Calculated properties

At the DFT (r2SCAN) level, an O atom (bonded to 1 In and 2 Ga; 2.08 Å from the defect) at interstitial H (charge -1; as a hydroxyl; nearest metals Ga at 2.4 Å, In at 2.7 Å, Ga at 2.7 Å, In at 2.9 Å and Ga at 3.2 Å) in amorphous InGaZnO₄ quenched at 3 K/ps (remark: such values missed their lab check; a learned potential made the glass; it may ionize in a larger cell; metals trap two of the electrons, and in HSE06 such forms are almost never as stable as charge +1) shows a nuclear quadrupole coupling constant C_Q of ¹⁷O of 4.73 MHz and an asymmetry ηQ of the quadrupole coupling tensor of 0.47.

According to LAK on r2SCAN geometries, an O atom (bonded to 3 In and 2 Zn; to 2 In and 2 Zn without the defect; 2.80 Å from the defect) at an O vacancy holding one H (charge +1; as H on metal; the missing O was bonded to 3 In and 1 Zn; nearest metals Zn at 1.6 Å, In at 2.1 Å, In at 2.6 Å, Zn at 3.0 Å and In at 3.0 Å) in amorphous mixed oxide of indium, gallium and zinc in the atomic proportions 5:1:3 (remark: such values missed their lab check; a learned potential made the glass) has a nuclear quadrupole coupling constant C_Q of ¹⁷O of -1.57 MHz.

According to HSE06 on r2SCAN geometries, an O atom (bonded to 3 In; 2.76 Å from the defect) at interstitial H (charge -1; as a hydroxyl; nearest metals In at 2.4 Å, In at 2.5 Å, In at 2.6 Å, In at 2.7 Å and In at 2.9 Å) in amorphous In-Ga-Zn oxide (In:Ga:Zn = 10:1:1) (remark: such values missed their lab check; a learned potential made the glass; the structure isn't a minimum in HSE06; it may ionize in a larger cell; metals trap two of the electrons, and in HSE06 such forms are almost never as stable as charge +1; includes a lasting rearrangement of the glass) has a nuclear quadrupole coupling constant C_Q of ¹⁷O of 6.04 MHz.

According to LAK on r2SCAN geometries, an O atom (bonded to 3 In; 3.51 Å from the defect) at an O vacancy holding two H (charge +2; as one H on metal and a hydroxyl; the missing O was bonded to 3 In; nearest metals In at 1.9 Å, In at 2.1 Å, In at 2.3 Å, In at 3.1 Å and Ga at 3.3 Å) in amorphous mixed oxide of indium, gallium and zinc in the atomic proportions 2:1:1 (remark: such values missed their lab check; a learned potential made the glass) has a nuclear quadrupole coupling constant C_Q of ¹⁷O of 2.69 MHz.

According to LAK on r2SCAN geometries, an O atom (bonded to 1 In, 1 Ga and 1 Zn; 3.53 Å from the defect) at an O vacancy (charge +2; the missing O was bonded to 2 In and 1 Ga; nearest metals In at 2.2 Å, In at 2.5 Å, Ga at 3.0 Å, Ga at 3.1 Å and In at 3.3 Å) in amorphous mixed oxide of indium, gallium and zinc in the atomic proportions 3:1:2 (remark: such values missed their lab check; a learned potential made the glass; includes a lasting rearrangement of the glass) has a nuclear quadrupole coupling constant C_Q of ¹⁷O of 3.95 MHz.

According to DFT (r2SCAN), an O atom (bonded to 2 Ga and 1 Zn at 1.84 to 2.00 Å) (the higher in coupling of 2 such) in amorphous mixed oxide of indium, gallium and zinc in the atomic proportions 1:1:2 (defect-free, melt-quenched sample 5) (remark: such values missed their lab check; a learned potential made the glass) has a nuclear quadrupole coupling constant C_Q of ¹⁷O of 5.60 MHz and an asymmetry ηQ of the quadrupole coupling tensor of 0.55.

At the HSE06 on r2SCAN geometries level, an O atom (bonded to 2 In and 1 Ga; 3.83 Å from the defect) at interstitial H (charge -1; as H on metal; nearest metals Ga at 1.6 Å, In at 1.9 Å, Ga at 2.7 Å, In at 2.9 Å and Ga at 3.0 Å) in amorphous indium gallium oxide with an atomic In:Ga ratio of 1:1 (remark: such values missed their lab check; a learned potential made the glass; usually not the lowest form at this charge) shows a nuclear quadrupole coupling constant C_Q of ¹⁷O of 5.59 MHz.

At the HSE06 on r2SCAN geometries level, an O atom (bonded to 4 Zn; 3.34 Å from the defect) at an O vacancy holding one H (charge +1; as H on metal; the missing O was bonded to 4 Zn; nearest metals Zn at 1.8 Å, Zn at 1.9 Å, Zn at 1.9 Å, Zn at 2.7 Å and Ga at 3.8 Å) in amorphous gallium zinc oxide with an atomic Ga:Zn ratio of 1:5 (remark: such values missed their lab check; a learned potential made the glass; the sign means little, as η is near 1) shows a nuclear quadrupole coupling constant C_Q of ¹⁷O of 2.08 MHz.

At the LAK on r2SCAN geometries level, an O atom (neighbours Ga at 1.84 Å (which has 5 O), Ga at 1.89 Å (5 O), In at 2.13 Å (6 O); 2.68 Å from the defect) at an O vacancy holding two H (charge 0; as two H on metals; the missing O was bonded to 1 Ga and 3 Zn; nearest metals Zn at 1.7 Å, Zn at 1.9 Å, Zn at 1.9 Å, Ga at 2.4 Å and In at 3.5 Å) in amorphous mixed oxide of indium, gallium and zinc in the atomic proportions 1:2:1 (remark: such values missed their lab check; a learned potential made the glass; includes a lasting rearrangement of the glass) shows a nuclear quadrupole coupling constant C_Q of ¹⁷O of 3.49 MHz and an asymmetry ηQ of the quadrupole coupling tensor of 0.82.

At the LAK on r2SCAN geometries level, an O atom (bonded to 3 Ga; 2.75 Å from the defect) at an O vacancy (charge +2; the missing O was bonded to 3 Ga; nearest metals Ga at 2.2 Å, Ga at 2.4 Å, Ga at 2.7 Å, Ga at 3.4 Å and Ga at 3.5 Å) in amorphous Ga2O3 (remark: such values missed their lab check; a learned potential made the glass) shows a nuclear quadrupole coupling constant C_Q of ¹⁷O of 4.75 MHz.

According to HSE06 on r2SCAN geometries, an O atom (of a hydroxyl; neighbours Ga at 2.06 Å (which has 5 O), Zn at 2.09 Å (5 O), Zn at 2.10 Å (4 O); H at 0.992 Å; 0.99 Å from the defect) at interstitial H (charge -1; as a hydroxyl; nearest metals Zn at 2.5 Å, Ga at 2.5 Å, In at 2.8 Å, Zn at 2.8 Å and In at 3.0 Å) in amorphous In-Ga-Zn oxide (In:Ga:Zn = 2:2:1) (remark: such values missed their lab check; a learned potential made the glass; metals trap two of the electrons, and in HSE06 such forms are almost never as stable as charge +1) has a nuclear quadrupole coupling constant C_Q of ¹⁷O of -4.45 MHz and an asymmetry ηQ of the quadrupole coupling tensor of 0.30.

According to LAK on r2SCAN geometries, an O atom (bonded to 2 Ga and 1 Zn; 3.81 Å from the defect) at interstitial H (charge -1; as H on metal; nearest metals Zn at 1.7 Å, Zn at 1.7 Å, In at 2.7 Å, In at 3.2 Å and Zn at 3.4 Å) in amorphous mixed oxide of indium, gallium and zinc in the atomic proportions 2:1:2 (remark: such values missed their lab check; a learned potential made the glass; usually not the lowest form at this charge) has a nuclear quadrupole coupling constant C_Q of ¹⁷O of -4.58 MHz.

At the LAK on r2SCAN geometries level, an O atom (bonded to 3 In; to 4 In without the defect; 3.30 Å from the defect) at an O vacancy holding two H (charge +2; as one H on metal and a hydroxyl; the missing O was bonded to 3 In and 1 Ga; nearest metals In at 2.2 Å, In at 2.2 Å, In at 2.3 Å, Ga at 2.4 Å and In at 3.1 Å) in amorphous mixed oxide of indium, gallium and zinc in the atomic proportions 4:1:1 (remark: such values missed their lab check; a learned potential made the glass) shows a nuclear quadrupole coupling constant C_Q of ¹⁷O of 2.80 MHz.

At the DFT (r2SCAN) level, an O atom (bonded to 2 In and 1 Ga; 3.16 Å from the defect) at an O vacancy holding one H (charge -1; as H on metal; the missing O was bonded to 1 In and 2 Ga; nearest metals Ga at 2.0 Å, In at 2.1 Å, Ga at 2.2 Å, Ga at 2.6 Å and Ga at 3.4 Å) in amorphous mixed oxide of indium, gallium and zinc in the atomic proportions 2:3:1 (remark: such values missed their lab check; a learned potential made the glass; it may ionize in a larger cell; metals trap two of the electrons, and in HSE06 such forms are almost never as stable as charge +1) shows a nuclear quadrupole coupling constant C_Q of ¹⁷O of 4.70 MHz and an asymmetry ηQ of the quadrupole coupling tensor of 0.42.

At the DFT (r2SCAN) level, an O atom (bonded to 4 In; 3.35 Å from the defect) at interstitial H (charge -1; as H on metal; nearest metals In at 1.9 Å, In at 2.0 Å, In at 2.7 Å, Zn at 2.9 Å and In at 3.2 Å) in amorphous In-Ga-Zn oxide (In:Ga:Zn = 3:1:1) (remark: such values missed their lab check; a learned potential made the glass; usually not the lowest form at this charge; includes a lasting rearrangement of the glass) shows a nuclear quadrupole coupling constant C_Q of ¹⁷O of 2.87 MHz and an asymmetry ηQ of the quadrupole coupling tensor of 0.56.

At the LAK on r2SCAN geometries level, an O atom (bonded to 4 Zn at 1.94 to 2.17 Å) in amorphous indium zinc oxide with an atomic In:Zn ratio of 1:3 (defect-free, melt-quenched sample 3) (remark: such values missed their lab check; a learned potential made the glass) shows a nuclear quadrupole coupling constant C_Q of ¹⁷O of 2.40 MHz.

At the HSE06 on r2SCAN geometries level, an O atom (bonded to 4 In; to 3 In without the defect; 3.34 Å from the defect) at interstitial H (charge -1; as H on metal; nearest metals In at 1.8 Å, In at 1.9 Å, Zn at 2.9 Å, In at 3.0 Å and Zn at 3.4 Å) in amorphous In-Zn oxide (In:Zn = 2:1) (remark: such values missed their lab check; a learned potential made the glass; usually not the lowest form at this charge) shows a nuclear quadrupole coupling constant C_Q of ¹⁷O of 2.27 MHz.

According to r2SCAN with semicore states, an O atom (bonded to 4 Zn at 1.89 to 2.39 Å) in amorphous indium zinc oxide with an atomic In:Zn ratio of 1:5 (defect-free, melt-quenched sample 2) (remark: such values missed their lab check; a learned potential made the glass) has a nuclear quadrupole coupling constant C_Q of ¹⁷O of 2.97 MHz.

At the HSE06 on r2SCAN geometries level, an O atom (bonded to 4 In; 2.53 Å from the defect) at interstitial H (charge +1; as a hydroxyl; nearest metals In at 2.7 Å, In at 2.7 Å, In at 2.7 Å, In at 2.8 Å and In at 2.9 Å) in amorphous In₂O₃ (a-In₂O₃) (remark: such values missed their lab check; a learned potential made the glass) shows a nuclear quadrupole coupling constant C_Q of ¹⁷O of 2.24 MHz.

At the HSE06 on r2SCAN geometries level, an O atom (bonded to 2 In and 2 Zn; 3.24 Å from the defect) at an O vacancy holding one H (charge +1; as H on metal; the missing O was bonded to 1 In, 1 Ga and 1 Zn; nearest metals Ga at 1.9 Å, Zn at 2.3 Å, In at 2.6 Å, Zn at 3.0 Å and In at 3.5 Å) in amorphous mixed oxide of indium, gallium and zinc in the atomic proportions 4:2:3 (remark: such values missed their lab check; a learned potential made the glass) shows a nuclear quadrupole coupling constant C_Q of ¹⁷O of -2.78 MHz.

At the LAK on r2SCAN geometries level, an O atom (bonded to 3 In at 2.12 to 2.18 Å) in amorphous In-Zn oxide (In:Zn = 5:1) (defect-free, quenched sample 1) (remark: such values missed their lab check; a learned potential made the glass) shows a nuclear quadrupole coupling constant C_Q of ¹⁷O of 5.45 MHz.